Computed values

When wurtzite AlN with B on 16.7% of the cation sites, with the dopants confined to every second basal plane (stress-free, Al40B8N48 cell) is calculated with r2SCAN, the longitudinal sound speed along c at open circuit is 11.55 km/s.
When the reaction OctSH → C8H17S* + H* (by C-H scission; OctSH = 1-octanethiol) on bare Mo(110) slab (A = 1.54 nm² per cell) is calculated with r²SCAN+rVV10 (remark: not checked against measurements), the reaction energy (from the separated reactants to the adsorbed products) is -2.78 eV.
We ran r²SCAN with half a core hole on an O atom (neighbours Ga at 1.81 Å (which has 4 O), Zn at 1.99 Å (4 O), In at 2.06 Å (4 O); 1.8 Å from the defect) at an O vacancy (charge +2; the missing O was bonded to 3 In and 1 Ga; nearest metals Ga at 2.1 Å, In at 2.4 Å, In at 2.4 Å, In at 2.6 Å and In at 3.1 Å) in a-InGaZnO4 (low density, 5.53 g/cc) (1 eV broadening, energies calibrated against the measured ZnO peak) (remark: not checked against measurements; a learned potential made the glass) and found that its peak cross-section of the O K-edge absorption (1st of 2 peaks) is 1.20 Mb and its peak cross-section of the O K-edge absorption (2nd of 2 peaks) is 0.57 Mb.
We ran rev-vdW-DF2 on molybdenum occupying one sulfur site in a single layer of 2H-MoS2 in vacuum with both in-plane lattice constants expanded by 4% (remark: such values missed their lab check) and found that its transition level above valence band (+1/0) is -0.30 eV, its transition level below conduction band (+1/0) is 1.20 eV, its transition level relative to the vacuum level (+1/0) is -6.24 eV, its transition level above valence band (0/-1) is 0.98 eV, its transition level below conduction band (0/-1) is -0.08 eV and its transition level relative to the vacuum level (0/-1) is -4.96 eV.
We ran r2SCAN on interstitial H in amorphous In-Ga-Zn oxide (In:Ga:Zn = 1:3:2) (168-atom sample no. 1) (remark: a learned potential made the glass; the activation energy is too high, to judge by measurements) and found that its long-range migration barrier from the deepest site (charge +1) is 1.39 eV.
We ran LDA on silicon-alloyed rutile TiO2 containing 1 Si in place of Ti per 8 formula units (epitaxial (110) film, misfit strain +2%, P1 symmetry, a ≤ b in the ideal rutile setting) (remark: the same calculation in PBEsol on the r2SCAN+rVV10 structure missed its lab check; for one orientation of the dopants) and found that its optical permittivity along a is 6.82, its optical permittivity along b is 6.83 and its optical permittivity along c is 8.06.
We ran PBEsol on r²SCAN geometries on the intrinsic stacking fault on (111) in AlAs (F-43m) (under 3% compressive strain along the plane's normal, counting the work against that constant stress) and found that its step in an electron's potential energy across the fault (going towards the cation face) is 0.067 eV.
When N at the O position in orthorhombic HfO2 (Pca2_1) (4a site with 3 Hf and 1 O neighbours averaging 2.21 Å, best-case growth for this defect, Δμ_N = -1.03 eV and Δμ_O = -4.07 eV referenced to the elemental phases) is calculated with r²SCAN with HSE06 band edges (remark: not checked against measurements), the formation energy with Fermi level in mid gap is 1.53 eV.